- Mg at the coincidence interface of Mo(110) with N-terminated WC-type TaN(0001), one solute atom per 1.05 nm², matched at 15:14 surface cells, rotated by 0.4°, TaN strained by 1.4% and -0.7%: DFT-PBEsol (remark: the same calculation in r2SCAN missed its lab check; an idealized interface, with no sites tried inside the TaN; the fracture surfaces are metastable) Rice-Wang change in the work of separation per solute atom (negative if embrittling) (solute on the TaN fracture surface) -2.15 eV
- Ag at the Rh Σ3 (112)[1-10] symmetric tilt GB (fcc), 0.71 nm² per solute atom: DFT-r2SCAN (remark: only its sign was checked against measurements) Rice-Wang change in the work of separation per solute atom (negative if embrittling) (solute left where the cleavage finds it) -0.36 eV, change in the work of separation per area (solute left where the cleavage finds it) -0.08 J/m²
- interstitial B at the metastable form of the coincidence interface of C54 TiSi2(001) with N-terminated TiN(111), solute density one per 1.38 nm², 7:19 coincidence cell, 4.2° rotation, TiN strained by -3.1% and -3.6%, cell setting with a shortest and c longest: RPBE (remark: the same calculation in r2SCAN missed its lab check; an idealized interface, with no sites tried inside the TiN; the clean interface may be only metastable; the fracture surfaces are metastable; may depend strongly on the coverage; the host has moments that may be an artifact; the conductor would break within itself first) Rice-Wang change in the work of separation per solute atom (negative if embrittling) (solute on the TiSi2 fracture surface) -0.28 eV
- W at the coincidence interface of Cu(111) with N-terminated WC-type TaN(0001), one solute atom per 0.66 nm², matched at 4:3 surface cells, rotated by 30°, TaN strained by -0.6% and -0.6%: RPBE (remark: the same calculation in r2SCAN missed its lab check; an idealized interface, with no sites tried inside the TaN; the two sides sheared, so it depends on the coverage; the fracture surfaces are metastable) Rice-Wang change in the work of separation per solute atom (negative if embrittling) (solute on the TaN fracture surface) 0.22 eV
- Ga at the coincidence interface of Mo(110) with β-Si3N4(0001), one solute atom per 1.05 nm², matched at 15:2 surface cells, rotated by 19.5°, Si3N4 strained by 3.6% and 1.5%: DFT-PBEsol (remark: the same calculation in r2SCAN missed its lab check; an idealized interface, with no sites tried inside the Si3N4; the fracture surfaces are metastable) Rice-Wang change in the work of separation per solute atom (negative if embrittling) (solute on the Mo fracture surface) -0.85 eV
- S substitution for Rh at the coincidence-lattice interface between RhAl(110) and O-terminated α-quartz SiO2(0001), 1 solute per 1.25 nm², 10:6 surface unit cell match, twist angle 0°, SiO2 strain 0.9% and -1.1%: DFT-r2SCAN (remark: this method missed its lab check; an idealized interface, with no sites tried inside the SiO2; the partner has distorted; the fracture surfaces are metastable; the conductor would break within itself first; the bare oxygen-rich face may have a lower form) Rice-Wang change in the work of separation per solute atom (negative if embrittling) (solute on the RhAl fracture surface) -0.86 eV, change in the work of separation per area (solute on the RhAl fracture surface) -0.11 J/m²
- Cr at the Cu Σ3 (111)[1-10] symmetric tilt GB (fcc), 0.66 nm² per solute atom: DFT-r2SCAN (remark: only its sign was checked against measurements) Rice-Wang change in the work of separation per solute atom (negative if embrittling) (solute at its most stable site on either fracture surface) -0.14 eV, change in the work of separation per area (solute at its most stable site on either fracture surface) -0.03 J/m²
- Sb at the bcc Mo Σ17 (530)[001] symmetric tilt grain boundary, 0.87 nm² per solute atom: DFT-PBEsol (remark: only its sign in r2SCAN was checked against measurements) Rice-Wang change in the work of separation per solute atom (negative if embrittling) (solute left where the cleavage finds it) -1.50 eV
- Ru substituting for Al at the coincidence interface of Al3Sc(111) with Ru(0001), 0.87 nm² of interface per solute atom, supercell with 3:13 surface cells, rotation angle 16.1°, in-plane strains in Ru of 2.7% and 2.7%: DFT-r2SCAN (remark: this method missed its lab check; an idealized interface, with no sites tried inside the Ru; the conductor would break within itself first) Rice-Wang change in the work of separation per solute atom (negative if embrittling) (solute on the Al3Sc fracture surface) 0.38 eV, change in the work of separation per area (solute on the Al3Sc fracture surface) 0.07 J/m²
- niobium at the coincidence interface joining Ru(0001) to β-Si3N4(0001), 1 solute per 1.58 nm², 25:3 surface unit cell match, twist angle 30°, Si3N4 strain 2.6% and 2.6%: DFT-r2SCAN (remark: this method missed its lab check; an idealized interface, with no sites tried inside the Si3N4; the fracture surfaces are metastable; includes a transfer of charge that parted faces wouldn't have) Rice-Wang change in the work of separation per solute atom (negative if embrittling) (solute on the Si3N4 fracture surface) 1.63 eV, change in the work of separation per area (solute on the Si3N4 fracture surface) 0.16 J/m²
- substitutional Ti_Al at the coincidence boundary between Al3Sc (111) and two graphene sheets, one solute atom in 0.87 nm², cells matched 3:16 at the surfaces, in-plane twist 30°, graphene strains 1.8% and 1.8%: rev-vdW-DF2 (remark: the same calculation in r2SCAN missed its lab check; an idealized interface, with no sites tried inside the graphene) Rice-Wang change in the work of separation per solute atom (negative if embrittling) (solute on the Al3Sc fracture surface) 0.03 eV
- Si substituting for Ni at the coincidence interface of NiAl(110) with Ta-terminated WC-type TaN(0001), 1 solute per 1.51 nm², 13:20 surface unit cell match, twist angle 16.1°, TaN strain 1.5% and -0.6%: DFT-PBEsol (remark: the same calculation in r2SCAN missed its lab check; an idealized interface, with no sites tried inside the TaN; the conductor would break within itself first) Rice-Wang change in the work of separation per solute atom (negative if embrittling) (solute on the TaN fracture surface) -0.20 eV
- Nb segregant at the Ti-terminated Rh(111)/TiN(111) coincidence interface, 1 solute per 1.00 nm², 16:13 surface unit cell match, twist angle 13.9°, TiN strain -0.4% and -0.4%: RPBE (remark: the same calculation in r2SCAN missed its lab check; an idealized interface, with no sites tried inside the TiN; the conductor would break within itself first) Rice-Wang change in the work of separation per solute atom (negative if embrittling) (solute on the TiN fracture surface) 3.22 eV